Computed values

SnPbSi6 (R3m) (-1.5% biaxial strain in the (0001) plane, other dimensions held) was studied in PBE, where its ΔE vs. the undeformed cell equals 6.112 meV atom⁻¹ and its avg. in-plane stress (+ = tension) equals -2.719 GPa.
BaAlSiH (P3m1) (-1% biaxial strain in the (0001) plane) was studied in LDA, where its computed band gap equals 0.60 eV.